DFT-r2SCAN run on RbBa2SbS5 in I4/mcm finished: ΔH_f = -1.42 eV per atom
DFT-r2SCAN run on Ba7TiSn6O21 in R-3 finished: m_e* = 0.28 m_e